First-principles data

Task: estimate the PBEsol on HSE06 geometries result for the silicon–zirconium complex (Si_Al–Zr_Al) in wurtzite AlN in P6₃mc (charge 0, spin 1, about C1 symmetry, nucleus: N with 1 Si at 1.71 Å, 2 Al at 1.86 to 1.92 Å and 1 Zr at 2.18 Å, 2.18 Å from the atom with the most spin).
Answer: ¹⁴N isotropic hyperfine coupling constant 2.36 MHz, ¹⁴N dipolar HFCC A_dip (A∥ = A_iso + 2A_dip) 0.98 MHz and net spin within the atom's Voronoi cell 0.092 electrons